| compound | space group | system | functional | remark | result |
|---|---|---|---|---|---|
| magnesium selenate | I4̄, no. 82 | (100) surface plane, 5.4 Å film | LDA | - | valence band maximum below the vacuum level 8.55 eV |
| CN₃Nb₃W | P3m1, no. 156 | - | HSE06 | doubtful: it includes the strain energy of another functional's geometry | formation energy from the elements -0.96 eV per atom |
| tetragonal silver tantalate | - | (101) surface plane, 9.6 Å film | r2SCAN | - | surface energy 0.96 J/m2 |
| Cu4Al2InGaO8 | C2/m | - | LDA | - | computed bandgap energy 1.13 eV |
| Hf₃N | P6₃22, no. 182 | - | v2-sregTM | doubtful: the average over energy may be far from the value at the Fermi level itself, and can even change the other way | electronic DOS in a window of about ±0.4 eV centered on the Fermi energy 0.499 states/eV per atom |
| HfSc₅Zn₆ | Cmmm, no. 65 | (010) surface plane, 7.0 Å film | PET-OMat-S (machine-learned potential) | - | surface energy 1.19 J/m2 |
| AgNi₁₂Sn₃ | P4/mmm, no. 123 | nickel-site cobalt (site 1 of 5), 8.33% Co | r2SCAN | - | electronic DOS in a window of about ±0.4 eV centered on the Fermi energy 0.770 states/eV per atom; spin polarization near EF -35.93 %; total magnetization of the cell 4.097 μB; largest local magnetic moment (spin contribution) 2.082 μB |
| TaW3S7Se | Cm | neutral W interstitial, 24-atom cell | r2SCAN+D3(BJ) | doubtful: the average over energy may be far from the value at the Fermi level itself, and can even change the other way | electronic DOS in a window of about ±0.4 eV centered on the Fermi energy 0.168 states/eV per atom |
| AlGaNSb | Cc, no. 9 | - | MACE-MPA-0 (machine-learned potential) | - | B0 78 GPa |
| ordered Hf₀.₅Ti₂.₅N₂ | P1̄, no. 2 | - | PBEsol | - | electronic DOS in a window of about ±0.4 eV centered on the Fermi energy 0.538 states/eV per atom |
| CdMg₂O₄Zn | P4/mmm, no. 123 | - | r2SCAN | - | a-axis lattice constant 4.393 Å; unit cell dimension c 8.753 Å |
| BaCuPS4 | I-4 | Zn substituting for Cu, 1 in 4 | vdW-DF3-opt2 | - | computed width of the largest electronic gap close to EF 1.552 eV; computed energy of the lowest unoccupied state relative to the highest occupied state 0.000 eV |
| KNa2CrO4 | I-42m | Sr substituting for K, 1 in 4 | HSE06 | - | total magnetization of the cell 5 μB; largest local magnetic moment (spin contribution) 1.456 μB |
| InNi₂Sn₂ | - | slab cut parallel to the (100) plane, about 9 Å thick ({100} on the underlying tetragonal axes), with Si for the outermost Sn | PBEsol | - | mean NN distance 2.450 Å; thickness excluding van der Waals radii 7.091 Å; distance from a substituted site to the nearest host atom in the film 2.301 Å |
| BiBrI₂ | P1, no. 1 | - | r2SCAN | doubtful: it includes the strain energy of another functional's geometry | formation energy from the elements -0.80 eV per atom |
| ZrFe4Si2 | P42/mnm | (100) surface, 6.8 Å film | HSE06 | doubtful | work function 4.69 eV |
| BaIrRhB2 | I-4m2 | neutral Ir interstitial, 25-atom cell, from the pure elements | r2SCAN | - | ΔEf 0.17 eV |
| Na2Te3Mo3O16 | C2 | neutral O vacancy (site 8 of 8), 24-atom cell, from the pure elements | r2SCAN | - | ΔEf 2.76 eV |
| Si8Ge3Sn5 | P1 | C substituting for Sn (next to 1 Ge and 3 Si), 1 in 10 | B3LYP | - | computed width of the largest electronic gap close to EF 0.585 eV; computed energy of the lowest unoccupied state relative to the highest occupied state 0.585 eV |
| La2Cu3Pd3Al | P1 | - | r2SCAN | - | mean nearest-neighbor distance dNN(Cu) 2.508 Å |
| SrAuBi | P63mc | (11-20) surface, 7.2 Å film | PET-OMat-S (machine-learned potential) | - | surface energy 0.52 J/m2 |
| Fe₃Mn | I4/mmm, no. 139 | - | MEAM (force field) | - | G_VRH 44.06 GPa; isotropic Young's modulus in the Voigt–Reuss–Hill (VRH) scheme 120.8 GPa; single-crystal elastic constant C11 185.5 GPa; single-crystal elastic constant C12 149.8 GPa; single-crystal elastic constant C13 136.9 GPa; single-crystal elastic constant C33 180.6 GPa |
| As₅In₆Sb | P1̄, no. 2 | - | AM05 | - | electronic DOS in a window of about ±0.4 eV centered on the Fermi energy 0.486 states/eV per atom |
| YNi4Sn6 | I-42m | - | r2SCAN+rVV10 | - | formation energy from the elements -0.28 eV per atom |